Simulation summary

- thermal ALD of NiSi on Ni/Si-terminated NiSi(010) (axes b < a < c) from NiCl2, then SiH3N(CH3)2, doses: 10 Pa for 2 s then 100 Pa for 10 s, with 5 s purges: a mean-field microkinetic model on optB88-vdW//rev-vdW-DF2 (worse than guessing on published processes) (remark: this model missed its lab check; growth may be false or begin too cold, as the functionals may put it too far downhill; growth from the precursor alone may be false; some by-products' volatility is assumed; saturation is unsure, as dense layers rebuild the surface; self-limited growth, off the film's composition, with solid C favoured; the amount may depend on the film's assumed reach) net Ni deposition per ALD cycle at 200 °C 23 atoms/nm², net Si deposition per ALD cycle at 200 °C 46 atoms/nm²